Task: estimate the HSE06 result for K2PbGe2Se4 (space group C2/m).
Answer: avg. distance from Ge to its 3 NNs 2.584 Å

Q: What does PBEsol give for the (110) surface of CoAg3Cu2 (space group C2/m) (10.3 Å film)?
A: The γ_surf is 1.5 J/m2.

Task: estimate the PBEsol result for AuBS2 (space group P21).
Answer: hole effective mass m_h* harmonically averaged over directions 0.682 m_e, G_VRH 36.21 GPa, polycrystalline Young's modulus (Hill) 91.81 GPa, maximum zone-centre vibrational frequency of the computational cell 788.3 cm-1, Poisson's ratio from the Hill-averaged bulk and shear moduli 0.268 and polycrystalline longitudinal sound velocity 4.197 km s⁻¹

Q: What does HSE06 give for a neutral hafnium antisite on the nickel site (Hf(Ni)) in HfRhNiSn (space group F-43m) (supercell size: 32 atoms, reference: pure elements) (remark: doubtful: it includes the strain energy of another functional's geometry)?
A: The energy of formation is 1.1 eV.

Q: What does r2SCAN give for NbIr3Si2 (space group P4/mmm)?
A: The lattice constant a is 2.856 Å, the cell length c is 10.28 Å, the density ρ is 14.37 g cm⁻³, the average nearest-neighbor distance is 2.554 Å and the avg. distance from Si to its 8 NNs is 2.530 Å.

Task: estimate the PBEsol result for a (11-20)-oriented Y3ScC2Se2 surface (space group P3m1) (film 5.5 angstroms in thickness).
Answer: E_vac − E_VBM 3.6 eV

Q: What does PBEsol give for ThAsS (space group P4/nmm) (remark: doubtful)?
A: The N(E) within ~0.4 eV of E_F is 0.429 states/eV per atom.

Q: What does PBEsol give for CoNi2Al4 (space group R-3m)?
A: The N(E) within ~0.2 eV of E_F is 0.275 states/eV per atom, the G_VRH is 102.1 GPa, the polycrystalline Young's modulus (Hill) is 250.6 GPa, the elastic constant C11 is 294.1 GPa, the elastic constant C12 is 94.09 GPa and the elastic constant C13 is 77.63 GPa.

Q: What does PBEsol give for a thin (11-20)-oriented layer of barium hexafluoronickelate(IV) (BaNiF6) (thickness t ≈ 11 Å)?
A: The CBM depth below vacuum is 7.2 eV.

Q: What does r2SCAN give for a (110)-oriented tetragonal yttrium disilicide surface (film 5.5 angstroms in thickness)?
A: The calculated energy band gap is 0.0 eV.
As measured, bulk YSi2 (phase not stated) has a band gap of 0 eV (metallic, no gap).

Task: estimate the PBEsol result for Ta2PtGe2 (space group C2/m).
Answer: N(E) within ~0.4 eV of E_F 0.367 states/eV per atom, G_VRH 41.78 GPa, polycrystalline Young's modulus (Hill) 116.7 GPa, maximum zone-centre vibrational frequency of the computational cell 284.5 cm-1, Poisson's ratio from the Hill-averaged bulk and shear moduli 0.397 and polycrystalline longitudinal sound velocity 4.131 km s⁻¹

Q: What does r2SCAN+rVV10 give for a substitutional cadmium impurity at the thallium site (Cd(Tl)) in BaTl2S2 (space group R-3m) (substitution level 1/14)?
A: The lattice constant a is 4.394 Å, the cell length c is 27.30 Å, the mean distance between the dopant and its 3 nearest neighbours is 2.699 Å and the lattice volume change on a per-atom basis is -1.509 %.